First-principles data

At the rev-vdW-DF2 level, (CH3)2NNH2* dissociation into N(CH3)2* and NH2* on Cl-precovered Rh(111) (6.0 Cl/nm²) (A = 1.01 nm²) (remark: the layer rearranges into a higher form than its reference, and a lower one may exist) shows a N-N distance in the transition state (breaking bond) of 2.46 Å, a magnitude of the transition state's imaginary frequency (rigid slab) of 80 cm-1, a net Bader charge on the adsorbate in the transition state of -0.08 e and a zero-point correction to the forward barrier of -0.17 eV.
At the HSE06-D3(BJ)//r2SCAN+rVV10 level, the etch step NF3(g) → F (on 2 Zn) + NF2 (on 1 O) (NF3 breaking its N-F bond) on bare amorphous InGaZnO4 (1.16 nm² cell) (remark: not checked against measurements; one patch of a glass that a learned potential made) shows an activation barrier (from the adsorbed state) of 0.58 eV, a transition-state energy (relative to the separated reactants) of 0.21 eV, a reverse barrier of 2.13 eV and an overall barrier (largest rise from any state to a later one) of 0.58 eV.
According to r2SCAN+rVV10, a GaSe-type Ga2SeTe bilayer in AbbA BccB stacking with the layers facing each other through their Te planes, each layer Te-Ga-Ga-Se from the interface outward (stacking notation starts at the bottom, capitals mark anions) (remark: not checked against measurements) has a valence band maximum relative to the vacuum above (at 0.19 of the way from Γ to K) of -5.655 eV, a share of the valence band maximum on layer 1 from the bottom of 48 %, a share of the valence band maximum on layer 2 from the bottom of 52 %, a conduction band minimum relative to the vacuum above (at Γ) of -4.136 eV, a share of the conduction band minimum on layer 1 from the bottom of 53 % and a share of the conduction band minimum on layer 2 from the bottom of 47 %.
According to HISS, vanadium substituting for Si in sinoite (disilicon dinitride oxide) (M_tot = 2 μ_B at q = -1, M_tot = 3 μ_B at q = -2) (remark: this method missed its lab check) has a transition level above valence band (-1/-2) of 6.66 eV and a transition level below conduction band (-1/-2) of 0.77 eV.
At the HISS level, an As vacancy near the interface of pseudomorphic In0.5Ga0.5As on InP(001) (in the In0.5Ga0.5As, 9.6 Å away from interface 2, site bonded to 2 gallium and 2 indium atoms) (remark: one site in one model; shallow levels aren't counted) shows a stable charge across the gap of In0.5Ga0.5As of 1 e.
At the LAK on r2SCAN geometries level, AlP (F-43m) with Sn on 6.25% of the Al sites (1.5×10²¹ cm⁻³) (periodic array of neutral dopants, at the undoped r2SCAN lattice, no spin-orbit coupling) (remark: not checked against measurements) shows a shift of the valence band edge on doping (aligned at the host's cores) of -0.075 eV, a spectral weight kept by the valence band edge of 99 %, a share of the valence band edge on Sn of 1.8 %, a shift of the conduction band edge on doping (aligned at the host's cores) of -0.102 eV, a spectral weight kept by the conduction band edge of 99 % and a share of the conduction band edge on Sn of 8.9 %.
According to ωB97M-V/C-PCM//B3LYP-D4, the aqueous hydrolysis of the germanium model compound Ge(OH)2F-GeH3 at the Ge-Ge bond (pure water, 3 explicit water molecules added, via the associative pathway) (remark: this method missed its lab check; the change with temperature is unreliable; ωB97M-V's barriers for Ge and SiGe are far above those from measured etch rates) has a log10 of the Eyring rate per bond in s⁻¹ (80 °C, in pure water) of -12.8 and a log10 of the Eyring rate per bond in s⁻¹ (160 °C, in pure water) of -9.6.
At the RPBE//rev-vdW-DF2 level, SiH3N(CH3)2 adsorbed on Si-terminated PtSi(011) (axes b < a < c) precovered with 3.8 N(CH3)2 per nm² (A = 1.58 nm²) (remark: the same calculation in rev-vdW-DF2 missed its lab check on clean surfaces) shows an adsorption energy (negative if bound) of 1.73 eV and a change in adsorption energy from the clean surface (positive if weaker) of 2.03 eV.
At the LAK on r2SCAN geometries level, the metal atom (of those within 4 Å) whose 1s level changes most at an O vacancy (charge +2) in amorphous indium gallium zinc oxide with an atomic ratio of In:Ga:Zn = 2:3:1 (remark: such values missed their lab check, which had only other elements; a learned potential made the glass; some sites include a lasting rearrangement of the glass) shows a size of the quadrupole coupling C_Q of ¹¹⁵In (mean over 14 sites where that is In) of 282 MHz, a size of the quadrupole coupling C_Q of ¹¹⁵In (lowest of 14 sites where that is In) of 178 MHz, a size of the quadrupole coupling C_Q of ¹¹⁵In (highest of 14 sites where that is In) of 654 MHz, a scatter (1σ) of the size of the quadrupole coupling C_Q of ¹¹⁵In (over 14 sites where that is In) of 117 MHz, a size of the quadrupole coupling C_Q of ¹¹⁵In (mean over the 4 sites where it's bonded to 4 O) of 358 MHz and a size of the quadrupole coupling C_Q of ¹¹⁵In (mean over the 9 sites where it's bonded to 5 O) of 245 MHz.
At the ωB97M-V/C-PCM//B3LYP-D4 level, the Si-O bond-breaking step in wet etching of SiO2 (modeled by the Si(OSiH3)(OH)2-OSiH3 cluster) by liquid water (pure water, 2 explicit water molecules added, via the associative pathway) (remark: this method missed its lab check; in ωB97M-V/SMD it lies below a neighboring minimum, so is no barrier from that side) shows a Gibbs energy of the second transition state relative to the separated reactants (H transfer, 25 °C) of 91.9 kJ/mol and a Gibbs energy of the third transition state relative to the separated reactants (Si-O breaks and 2 H transfers, 25 °C) of 97.7 kJ/mol.
According to r2SCAN on r2SCAN+rVV10 geometries, a Br atom (bonded to 3 Cu of the surface; one of 3 alike) of reacted SbBr3 (split into Sb (on Cu) and 3 × Br (on Cu)) on clean Cu(111) (areal coverage of 1.14 per square nanometer) (remark: other products may be lower) has a Bader charge of Br (ground state) of -0.44 e, a Bader charge of Br (with the core hole, counting its charge) of 0.03 e and an adsorbate's gain of Bader electrons with the core hole (which overstates the charge transfer) of 0.66.
According to LC-ωPBE-D3(BJ)/SMD//B3LYP-D4, the aqueous cleavage of the Si-O bond of Si(CH3)3-OSi(OH)3 (a cluster model of a silylated oxide or low-k film) by two HF (with 3 extra waters treated explicitly, 1 mol L⁻¹ preassembled etchant, direct pathway involving no adduct) (remark: this method missed its lab check) has a Gibbs energy of the reactant complex relative to the separated reactants (25 °C) of 22.8 kJ/mol.
According to RPBE on r2SCAN geometries, vacancy-mediated Fe diffusion in NbN (niobium nitride) (P-6m2) (on the N sublattice, in a pair with one N vacancy) (remark: not checked against measurements; activation energies built on it missed their lab check) has a migration barrier (within the (001) plane) of 3.12 eV, a upper bound on the migration barrier (in all three dimensions) of 4.94 eV and a top of the highest hop in which the guest moves (above the lowest guest-vacancy pair) of 2.04 eV.
According to LAK on r2SCAN geometries, an H on metal at an O vacancy holding one H (charge -1; with two electrons trapped on metals) in amorphous In-Ga-Zn oxide (In:Ga:Zn = 1:4:1) (remark: such values missed their lab check, which had only other elements; a learned potential made the glass; some sites may ionize in a larger cell; some sites include a lasting rearrangement of the glass; most sites are probably less stable than at charge +1) has a size of the quadrupole coupling C_Q of ²H (mean over 26 sites) of 0.073 MHz, a size of the quadrupole coupling C_Q of ²H (lowest of 26 sites) of 0.037 MHz, a size of the quadrupole coupling C_Q of ²H (highest of 26 sites) of 0.109 MHz, a scatter (1σ) of the size of the quadrupole coupling C_Q of ²H (over 26 sites) of 0.019 MHz, a size of the quadrupole coupling C_Q of ²H (mean over the 8 sites where it's bonded to 1 Ga) of 0.081 MHz and a size of the quadrupole coupling C_Q of ²H (mean over the 7 sites where it's bonded to 2 Ga) of 0.078 MHz.
According to HSE06, a Mg–Si defect pair (Mg_Si–Si_C) in 4H-silicon carbide (C(k) and Si(k) sites, spin moment 1 μB in the +1 charge state and 0 μB in the 0 charge state, with the +1 state in a metastable geometry) (remark: one charge is never the lowest (negative U); from an extrapolated curve; such barriers missed their lab check, and real ones can be far lower) has a classical capture barrier from the configuration-coordinate curves (hole capture at charge 0) of 0.08 eV.
At the harmonic transition-state theory on RPBE//rev-vdW-DF2 level, dissociation of Ir(acac)(CO)2* into Ir(CO)2* and acac* on Ir(111) holding 15.5 Zn adatoms per nm² (1.61 nm² cell, acac: acetylacetonate) (remark: DFT didn't follow the whole path; may be too fast, as any rise to the separated fragments isn't counted; the reactant is unbound in this method, so this means little) shows a log10 of the forward rate constant in s⁻¹ (200 °C) of -3.8, a log10 of the forward rate constant in s⁻¹ (300 °C) of -0.9 and a log10 of the forward rate constant in s⁻¹ (400 °C) of 1.1.